Computed values

| Compound | Symmetry | Case | Theory | Remark | Result |
|---|---|---|---|---|---|
| tetragonal (P42/nmc) Hf0.5Zr0.5O2 with Ga on 9.38% of the cation sites and V on 9.38% of the cation sites | - | stress-free, one quasi-random Hf13Zr13Ga3V3O64 cell | r2SCAN+rVV10 | not checked against measurements; the tetragonal cell is distorted, and is tetragonal only on average | mean optical permittivity 5.03 |
| OH-terminated amorphous Al2O3 (7.2 OH nm⁻²) | - | reaction butanal → butanal* (bound by its C and its O), surface cell area 1.11 nm² | r2SCAN+rVV10 | one patch of a glass that a learned potential made; the slab has a lower form | Bader charge of the reacting Al atom at the transition state 2.60 e; Bader charge of the reacting C atom at the transition state 0.97 e |
| clean RuAl(110) surface | - | surface Ru atom (bonded to 6 Al and 4 Ru, and to O of the adsorbate; level with the adsorbate-free surface's top heavy atom; one of 2 alike) beside intact adsorbed OH, at a coverage of 1.00/nm² | RPBE ΔSCF on r2SCAN+rVV10 geometries | its lab check passed, but had no case like this | core-level Ru 3d5/2 binding-energy shift (relative to the substrate's own line) -0.03 eV |
| gaseous GeMe3(OtBu) | - | name: (tert-butoxy)trimethylgermane | ωB97X-D3(BJ) | - | zero-point energy 6.462 eV |
| conversion of CH3C(O)OOH and SiH2(OH)(SiH2F) to CH3COOH and SiH2(OH)(OSiH2F) in an aqueous medium | - | non-ionized species at 1 mol·L⁻¹ in pure water, solvent not modeled explicitly | r2SCAN-D4/SMD//B3LYP-D4 | checked against only a few measurements | Gibbs energy of reaction at 25 °C -554.7 kJ/mol |
| amorphous phase of In-Ga-Zn-O with 1:1:4 cation stoichiometry | - | O atom (bonded to 2 In and 2 Zn; 3.17 Å from the defect) at interstitial H (charge -1; as a hydroxyl; nearest metals Ga at 2.5 Å, In at 2.5 Å, In at 2.6 Å, In at 2.7 Å and Zn at 2.8 Å) | r2SCAN meta-GGA | not checked against measurements; a learned potential made the glass; it may ionize in a larger cell; metals trap two of the electrons, and in HSE06 such forms are almost never as stable as charge +1; includes a lasting rearrangement of the glass; without the cell's charged background, about 0.2 eV higher per unit of positive charge; with the core hole its sign may differ | initial-state O 1s binding-energy shift (relative to its element's mean in the defect-free film) -0.05 eV; initial-state O 1s binding-energy shift (relative to the same atom without the defect) -0.14 eV |
| single Ir adatom at a B-type step on Ir(111) with Ni in every other edge site | - | - | transition-state theory on RPBE with PBEsol's prefactor | the same calculation in r2SCAN+rVV10 missed its lab check on barriers; the adatom is metastable, as it's lower once it enters or rearranges the surface; the added element's arrangement is assumed | rate per path of hopping along the step's foot (25 °C) 0.0042 s⁻¹; rate per path of hopping along the step's foot (100 °C) 3.5 s⁻¹; rate per path of hopping along the step's foot (250 °C) 7700 s⁻¹; rate per path of hopping along the step's foot (400 °C) 540000 s⁻¹ |
| HfZrO4 | Cmmm | interstitial As | r2SCAN meta-GGA | the guest may have taken a host atom's site | Bader charge of the As atom (defect charge +3) 1.84 e |
| h-boron nitride | - | B-site K (K(B)) | DD-RSH-CAM | - | transition level above valence band (-1/-2) 4.11 eV; transition level below conduction band (-1/-2) 2.62 eV |
| H/Co(0001) (θ = 1 ML, fcc hollows) | - | reaction SiMe3(NMe2) → C5H14NSi* + H* (by C-H scission; SiMe3(NMe2) = (dimethylamino)trimethylsilane), 0.84 nm² supercell, gas pressure 10 Pa | transition-state theory on rev-vdW-DF2//r2SCAN+rVV10 | this method missed its lab check on sticking probabilities; another reaction may be faster; its electronic state is in doubt | log10 of the reverse rate constant in s⁻¹ (250 °C) 10.1 |
| o-hafnium oxide | Pca21 | K interstitial (K(i)) | r2SCAN meta-GGA | - | Bader charge of the K atom (defect charge +1) 0.71 e |
| glassy InGaZnO4 | - | O atom (neighbours In at 2.07 Å (which has 6 O), In at 2.12 Å (6 O), In at 2.21 Å (6 O)), pristine structure from quench run 6, 1 eV line broadening, absolute energy scale set by the measured peak of ZnO | r2SCAN with half a core hole | such values missed their lab check; a learned potential made the glass | onset of the O K-edge absorption (where the cross-section reaches 0.25 Mb) 531.13 eV; centroid of the O K-edge absorption (over 528 to 548 eV) 538.01 eV; peak energy of the O K-edge absorption (1st of 2 peaks) 533.3 eV; peak energy of the O K-edge absorption (2nd of 2 peaks) 537.2 eV |
| gas-phase dissociative electron attachment e⁻ + RhCp(CO)(PF3) → RhCp(CO) + PF3⁻ | - | - | r2SCAN-D4//ωB97X-D3(BJ) | not checked against measurements; a ground state's spin is unsure | thermochemical threshold energy at 0 K 2.75 eV |
| α-cristobalite SiO2(101) with 4.9 single silanols per nm² | - | band of the O-H stretch of hydrogen-bonded OH bonded to Si (the lower in wavenumber of 2 such; one mode per cell) at the reacting site after the step O-SiH2I* + H2O → O-SiH2(OH)* + HI (earlier: SiH2I2 binds at O-H and loses I as HI), 1.6 nm² cell | rev-vdW-DF2 | not checked against measurements; the product may have lower forms | infrared intensity (per cell, field normal to the surface) 170 km/mol |
| aqueous cleavage of the Zn-O bond of Zn(OH)(H2O)2-OGa(OH)2(H2O) (a cluster model of an oxide of In, Ga, Zn or Sn, such as IGZO or ITO) by water | - | microsolvated by 3 additional waters, hydrolysis in pure water | LC-ωPBE-D3(BJ)/SMD//B3LYP-D4 | this method missed its lab check; includes the metal's uptake of water; the metal may hold too few waters; forms with a further bridge, which can be much lower, were left out | Gibbs energy of the reactant complex relative to the separated reactants (25 °C) -5.2 kJ/mol; Gibbs energy of the transition state relative to the separated reactants (Zn-O breaks, 25 °C) 30.8 kJ/mol; Gibbs energy of the product complex relative to the separated reactants (25 °C) 9.9 kJ/mol |
| diamond cubic silicon | - | substitutional Re atom (Re(Si)), overall spin moment 1 μB when the defect charge is 0, 0 μB when it is -1 | r2SCAN + one-dimensional multiphonon theory with HSE06 coupling | other routes probably dominate; such values missed their lab check badly, and real capture can be far faster | direct multiphonon capture cross-section at 300 K (electron capture at charge 0) 8.3e-24 cm² |
| Cu native-oxide surrogate, Cu2O(100) with 5.6 bridging OH per square nanometer | - | tetrakis(dimethylamido)hafnium adsorbed on a full inhibitor layer of 3-hexyne (bound by hexyne + H* → C6H11*; 2.8 per nm²), 1.43 nm² supercell, gas pressure 10 Pa | transition-state theory on r2SCAN+rVV10 | not checked against measurements; with estimated vibrations | log10 of the equilibrium fractional coverage by the intact molecule, ignoring reactions (250 °C) -10.4 |
| aluminum arsenide | F-43m | under uniaxial tension along [100], all other stress components relaxed | r2SCAN meta-GGA | on a k-mesh that may miss the band edges | calculated band gap (at 0% tensile strain) 1.81 eV; calculated band gap (at 1% tensile strain) 1.77 eV; calculated band gap (at 2.5% tensile strain) 1.71 eV; calculated band gap (at 5% tensile strain) 1.61 eV; calculated band gap (at 7.5% tensile strain) 1.52 eV; calculated band gap (at 10% tensile strain) 1.43 eV |
| the gas-phase dissociative ionization e⁻ + CH2C≡CH → C2H⁺ + CH2 + 2 e⁻ | - | parent molecule: propargyl radical | PBE0-D3(BJ)//ωB97X-D3(BJ) | not checked against measurements | thermochemical threshold energy at 0 K 17.86 eV |
| Ru(cyclo[CCHCHCHCH])(CH3)(CO)2/Ru(0001) | - | - | optB88-vdW//rev-vdW-DF2 | the same calculation in rev-vdW-DF2 missed its lab check | formation energy (against Ru(s), CH4(g), H2O(g) and H2(g)) 6.84 eV |
| α-gallium oxide | R-3c | Ga-site Cr (Cr(Ga)) | HSE06 hybrid DFT | - | distance from the Cr atom to its nearest neighbour, O (charge +3) 1.65 Å; displacement of the Cr atom from the lattice site (charge +3) 0.01 Å; distance from the Cr atom to its nearest neighbour, O (charge +2) 1.64 Å; displacement of the Cr atom from the lattice site (charge +2) 0.06 Å; distance from the Cr atom to its nearest neighbour, O (charge +1) 1.85 Å; displacement of the Cr atom from the lattice site (charge +1) 0.06 Å |
| In1 Li2 Pd1 | F-43m | (111) single crystal, in-plane transport perpendicular to [10-1], fully diffuse surface scattering (p = 0) | r2SCAN + a Boltzmann size-effect model | not checked against measurements; its bulk resistivity comes from a calculation that missed its lab check | square-wire resistivity at 295 K (5 nm wide) 25.2 μΩ cm; square-wire resistivity at 295 K (10 nm wide) 16.6 μΩ cm; square-wire resistivity at 295 K (20 nm wide) 12.3 μΩ cm |
| wurtzite AlN with 41.7% Sc on the cation sublattice | - | uniform switching path through layered-hexagonal, (0001) film, ε_biax = 0%, one quasirandom Al28Sc20N48 cell | r2SCAN meta-GGA | - | spontaneous polarization (half the charge switched along c) 104.5 μC/cm² |
| Mo | Im-3m | (110) top surface, current in that plane and perpendicular to [1-11], single crystal with fully diffuse surfaces | r2SCAN + a Boltzmann size-effect model | - | thin-film resistivity at 295 K (5 nm thick) 10.2 μΩ cm; thin-film resistivity at 295 K (10 nm thick) 8.07 μΩ cm; thin-film resistivity at 295 K (20 nm thick) 6.75 μΩ cm |